First-principles data

| formula | space group | theory | remark | result |
|---|---|---|---|---|
| inverse trirutile Cr2WO6 | - | r2SCAN+U | without LO-TO splitting | ω_max(Γ) 861 1/cm |
| orthorhombic SrCa2CdO4 | Cmmm, orthorhombic | r2SCAN meta-GGA | - | formation enthalpy -2.6 eV per atom |